Simulation summary

With DFT-r2SCAN, we obtain for tin impurity at the Σ5 (310)[001] symmetric tilt boundary in fcc rhodium (sitting substitutionally on Rh positions, solute excess counted as 4.38 solute atoms per nm²) (remark: the solute changed the boundary's structure) a shortest Sn–Rh interatomic distance of 2.70 Å, a Q_Bader of solute Sn of 0.82 e and a GB expansion along the plane normal, referenced to the clean GB of 0.18 Å. Calculations on the etch step (*N)3Si(NH2) + HF(g) → (*N)2SiF(NH2) + *NH (HF breaking the Si-N back bond) on NH2/NH-terminated a-Si3N4 (4.3 NH2 nm⁻², 4.3 NH nm⁻²) (surface Si with pre-reaction bonds to N of 1.73, 1.73, 1.79 and 1.79 Å, of which the 1.79 Å one breaks, lateral cell area 1.16 nm²) with RPBE//r²SCAN+rVV10 (remark: not checked against measurements; one patch of a glass that a learned potential made; one site of one small amorphous model; the surface is metastable, as it has a lower form) yield a pre-reaction adsorption energy (negative = favorable) of -0.48 eV and a reaction energy E_rxn of product formation at the best site located, referenced to infinitely separated reactants of -1.66 eV. With ωB97M-V//ωB97X-D3(BJ), we obtain for gaseous Ga(SiH3)3 (name: tris(silyl)gallium) (remark: not checked against measurements) an ionization energy without geometry relaxation of 9.05 eV, an ionization energy (adiabatic) of 8.20 eV, a vertical electron affinity of 1.11 eV, an adiabatic electron affinity of 1.42 eV and a vertical detachment energy of the anion of 1.94 eV. Calculations on an O atom (bonded to 1 In, 1 Ga and 1 Zn; 2.88 Å from the defect) at an O vacancy holding two H (charge +2; as one H on metal and a hydroxyl; the missing O was bonded to 2 In, 1 Ga and 1 Zn; nearest metals Ga at 1.9 Å, Zn at 2.1 Å, In at 2.3 Å, In at 2.5 Å and Zn at 3.3 Å) in a-InGaZnO4 (cooling rate 3 K/ps) with HSE06 on r²SCAN geometries (remark: such values missed their lab check; a learned potential made the glass; the sign means little, as η is near 1) yield a ¹⁷O C_Q of 5.46 MHz. Calculations on a surface Hf atom (bonded to 6 O; 0.8 Å below the adsorbate-free surface's top heavy atom) beside intact adsorbed acetic acid on clean (001)-oriented monoclinic HfO2 surface (0.95 nm⁻² coverage) with r²SCAN ΔSCF on r²SCAN+rVV10 geometries (remark: its lab check passed, but had no case like this; the surface is metastable, as it has a lower form; its calibration, in a metal, may not carry over; at best metastable, as a reacted form is lower; a bond of the surface opens; less sure for a transition metal in a compound) yield a Hf 4f7/2 core ionization energy (relative to the vacuum level of the surface with no adsorbate, calibrated using one experimental peak) of 22.28 eV. Calculations on a gallium vacancy defect complexed with a nitrogen-on-oxygen substitution in monoclinic gallium oxide (charge +3, spin 1/2, on the Ga site with 4 O at a mean 1.84 Å and the O site with 3 Ga at a mean 1.91 Å, about Cs symmetry, nucleus: Ga with 4 O at 1.83 to 1.86 Å, 5.49 Å from the atom with the most spin) with r²SCAN on HSE06 geometries (remark: the isotropic part lacks core polarization; in a test radical the isotropic part was over 25% off the all-electron value) yield an isotropic hf interaction constant a of ⁶⁹Ga of 13.0 MHz and a Ga-69 dipolar hyperfine constant A_dip (A∥ = A_iso + 2A_dip) of 0.57 MHz. With transition-state theory on optB88-vdW//r²SCAN+rVV10 (no better than guessing on published processes), we obtain for the initial uptake of tricarbonyl(trimethylenemethane)ruthenium after the inhibitor trimethoxy(propyl)silane (100 Pa; a full layer wherever it stays) on clean Pt(111) compared with amorphous SiO2 with an OH density of 4.1 nm⁻² (P_prec = 10 Pa) (remark: r2SCAN+rVV10 missed its lab check on sticking probabilities; first steps on ideal surfaces, not a film's selectivity; one patch of a glass that a learned potential made; the limits are for a further step that takes 1 s or no time; the reference surface relaxed to a lower form; the slab has a lower form; this approach missed its lab check on selectivity; uptake on Pt(111) is rough) a lower limit of the common logarithm of the Pt(111)-to-SiO2 uptake-rate ratio at 150 °C of -7.1 and a maximum log10 ratio of uptake rates, Pt(111) over SiO2, at 150 °C (upper bound) of 4.2. With r²SCAN+rVV10, we obtain for the reaction Ru(dmbd)(CO)3 → Ru(dmbd)(CO)2* + CO (Ru(dmbd)(CO)3 = tricarbonyl(2,3-dimethylbutadiene)ruthenium) on a-Al2O3 slab with 7.2 surface OH per nm² (supercell area of 1.11 nm²) (remark: one patch of a glass that a learned potential made; the slab has a lower form) a q_Bader of the reacting O atom at the transition state of -1.36 e, a q_Bader of the reacting Ru atom at the transition state of 0.85 e and a q_Bader of the reacting C atom at the transition state of 1.15 e. With rev-vdW-DF2, we obtain for pseudomorphic Co on Pt(110) (remark: the same calculation in r2SCAN+rVV10 missed its lab check on wetting; two layers have merged into one denser, buckled layer; a layer relaxed to another structure in this method) a formation energy per atom of monolayer 3 relative to the unstrained bulk metal of -0.37 eV. Calculations on the reaction Si-H* + ZrCl4 → Si-ZrCl3* + HCl (ligand exchange on a hydrogen-ended surface) on Si(111):H (one H per top-layer Si) (simulation cell of area 1.15 nm²) with HSE06-D3(BJ)//r²SCAN+rVV10 with a ωB97M-V cluster correction (remark: not checked against measurements) yield an activation energy Ea measured from the adsorbed state of 2.13 eV, a transition state energy ETS referenced to the non-interacting reactants of 1.60 eV, a ΔE‡_rev (adsorbed products → TS) of 0.49 eV and an overall barrier Eb (biggest climb from any state to a downstream state, up to and including desorption) of 2.13 eV. With DFT-r2SCAN, we obtain for interstitial H in amorphous In-Ga-Zn oxide (In:Ga:Zn = 2:1:1) (mean over sites) (remark: a learned potential made the glass; not checked against measurements; in r2SCAN it would probably ionise first at some sites) a minimum single-hop migration barrier of H among metal sites, q = -1 of 0.80 eV. With LC-ωPBE-D3(BJ)/SMD//B3LYP-D4, we obtain for the Si-N cleavage reaction in silicon nitride wet etching by aqueous OH⁻ (model cluster Si(NH2)2F-NHSiH3) (4 additional explicit water molecules, 1 M etchant, associative mechanism) (remark: this method missed its lab check; the change with temperature is unreliable; ωB97M-V's Si-N barriers are far below those from measured etch rates) a log10 k (Eyring, per bond, k in s⁻¹, 80 °C, 1 M etchant) of 2.8. Calculations on an O atom (bonded to C and Si) of intact adsorbed Si(OEt)4 on clean Mo(110) (0.89 nm⁻² coverage) with r²SCAN on r²SCAN+rVV10 geometries (remark: partly dissociated, with a bond stretched by over 18%) yield an O Bader charge (ground state) of -1.38 e. Calculations on an O atom (bonded to 1 In, 1 Ga and 2 Zn; 3.09 Å from the defect) at an O vacancy (charge 0; the missing O was bonded to 1 Ga and 2 Zn; nearest metals Ga at 1.6 Å, Zn at 1.7 Å, Zn at 1.7 Å, Zn at 3.0 Å and Zn at 3.2 Å) in a-In–Ga–Zn–O with cation ratio In:Ga:Zn = 5:1:3 with LAK on r²SCAN geometries (remark: such values missed their lab check; a learned potential made the glass) yield a ¹⁷O C_Q of 2.52 MHz. Calculations on loss of H⁺ from gas-phase CHF3⁺ leaving neutral CF3 with ωB97M-V//ωB97X-D3(BJ) (remark: not checked against measurements) yield a dissociation energy D_0 of 4.52 eV. Calculations on an isolated pair of neutral Fe and Kr atoms (lowest electronic state found, relative to the separate atoms) with scalar-relativistic r²SCAN (remark: not checked against measurements) yield a potential energy of interaction with the atoms 1.2 Å apart of 46.94 eV, a potential energy of interaction with the atoms 1.3 Å apart of 30.83 eV, a potential energy of interaction with the atoms 1.4 Å apart of 20.37 eV, a potential energy of interaction with the atoms 1.5 Å apart of 13.55 eV, a potential energy of interaction with the atoms 1.6 Å apart of 9.105 eV and a potential energy of interaction with the atoms 1.8 Å apart of 4.123 eV.